Nb2MoReTe8 [P3m1] was studied in DFT-LDA (remark: doubtful: it includes the strain energy of another functional's geometry), where its formation energy equals -0.23 eV per atom.
Within r2SCAN meta-GGA, ErZrBi [P4/nmm] (remark: doubtful) is found to have a density of states within about 0.2 eV of the Fermi level of 2.154 states/eV per atom.
Within r²SCAN+D3(BJ)-ATM, Ta5Rh [Cmmm] is found to have a formation energy of -0.21 eV per atom.
HfTaNbWC4 [Cm] (-0.5% uniaxial strain along [001]) was studied in PET-OMat-S (machine-learned potential), where its volume equals 11.3 Å³ per atom.
Within HSEsol, Ca3Cu3As2Sb [P-62m] is found to have a calculated band gap of 0.26 eV.
Within HSE06 hybrid DFT, ordered Cr3Sn0.5Si0.5 [P3] is found to have a density of states within about 0.4 eV of the Fermi level of 0.554 states/eV per atom.
Within BLYP, TaCu [R-3m] is found to have a density of states within about 0.2 eV of the Fermi level of 0.809 states/eV per atom, a mean Fermi velocity of 5.209 10⁵ m/s and an energy relative to the CsCl type structure of 29.57 meV/atom.
ordered Sn1.25Si0.75C [P3m1] was studied in GGA-PBEsol, where its formation energy equals 0.48 eV per atom.